Computed values

Na2ZnSe2 (space group Ibam, orthorhombic) by r2SCAN+rVV10 -> formation energy per atom -1.10 eV atom⁻¹
Pd4Cu (space group I4/mmm) by DFT (PBEsol) -> K0 198 GPa
FeCo6Ga5 (space group Cmmm, orthorhombic), (010)-oriented surface by r2SCAN meta-GGA -> E_vac − EF 4.75 eV
Sr2V3O9 (space group Cc, monoclinic) by Meep, on r2SCAN+U with the gap of HSE06 -> wire grid polarizer contrast ratio at 365 nm 0.1 dB, wire grid polarizer transmission (365 nm) 96 %
BiTa3O9 (space group P2_1/m, monoclinic) by HSE06 hybrid DFT -> formation energy per atom -2.62 eV atom⁻¹
RbBiTe2 (space group R-3m, rhombohedral) by Boltzmann equation in r2SCAN+rVV10 -> relative coherence contribution to the lattice thermal conductivity at 300 K (BTE, r2SCAN) 7.87 %, max/min LTC anisotropy at 300 K (DFT-r2SCAN + BTE) 1.17, κ_lat along the lowest-conductivity axis (T = 300 K, BTE, r²SCAN) 1.45 W m⁻¹ K⁻¹, r2SCAN BTE mode-averaged phonon linewidth normalized by frequency at 300 K 3.14 %, directionally averaged lattice thermal conductivity κL at 300 K from the r2SCAN phonon BTE 1.62 W m⁻¹ K⁻¹
Tl4SiS4 (space group Cc, monoclinic) by HSE06 with spin-orbit coupling -> overall single-axis fraction of the VBM spin texture (HSE06) 76 %, ΔE_valley (VBM, HSE06) 0.000 meV, Rashba contribution to the spin texture at the valence band edge (HSE06) 34 %
AgCdGaTe3 (space group Cm, monoclinic) by HSE06 hybrid DFT -> computed E_gap 0.70 eV
Hf5Sn3O (space group P6_3/mcm, hexagonal) by r2SCAN meta-GGA -> hyperbolic bandwidth 0.00 eV, chroma √(a*² + b*²) 3, lightness in CIE L*a*b* colour space 76, CIELAB a* -1, CIELAB yellow-blue coordinate b* 3, minimum plasma frequency over polarization directions 2.46 eV
chalcopyrite BeSnAs2 by AMSET without the carriers' screening of phonons (r2SCAN's bands fitted to HSE06's, with spin-orbit coupling) -> S (AMSET, p = 10¹⁹ cm⁻³, T = 900 K) 402 μV K⁻¹, polar optical phonon scattering rate of holes in the pure crystal at 900 K 41.4 per ps, relative contribution of polar optical phonons to hole scattering in the pure crystal at 900 K 88 %, hole conductivity σp from AMSET (10¹⁹ holes/cm³, 900 K) 113 S/cm
Cu2HgSiS4 (space group Pmn21) by strained cells' stresses (r2SCAN+rVV10) -> P-wave modulus M as provided to AMSET 123 GPa
Li3Ag2 (space group P4/mmm) by r2SCAN+rVV10 -> shear modulus of elasticity 10 GPa, modulus of elasticity 26 GPa